amorphous indium gallium zinc oxide with an atomic ratio of In:Ga:Zn = 1:1:2, O atom (neighbours Ga at 1.82 Å (which has 3 O), Zn at 1.90 Å (4 O), Zn at 1.98 Å (5 O); 5.04 Å from the defect) at an O vacancy (charge +1; the missing O was bonded to 2 Ga and 1 Zn; nearest metals Ga at 1.9 Å, Zn at 2.3 Å, Ga at 2.4 Å, Zn at 3.1 Å and Ga at 3.5 Å) | LAK on r2SCAN geometries (remark: a learned potential made the glass; this form is never the stable one in HSE06) | s-channel spin population in the atom's projector augmented-wave sphere 0.005 electrons | n_p↑ − n_p↓ within the atomic PAW sphere 0.051 electrons
amorphous InGaZnO4 of low density (4.75 g/cm³), O atom (neighbours Ga at 1.91 Å (which has 4 O), Zn at 2.02 Å (4 O), In at 2.18 Å (4 O), In at 2.21 Å (5 O); 3.13 Å from the defect) at an O vacancy with one H 3.1 Å away (charge 0; as H on metal; the missing O was bonded to 1 In, 1 Ga and 1 Zn; the metals nearest to the vacant site are In at 1.7 Å, Zn at 2.2 Å, Zn at 3.2 Å, In at 3.4 Å and Ga at 3.4 Å) | HSE06 on r2SCAN geometries (remark: a learned potential made the glass; this form is never the stable one in HSE06) | s-channel spin population in the atom's projector augmented-wave sphere 0.007 electrons | n_p↑ − n_p↓ within the atomic PAW sphere 0.054 electrons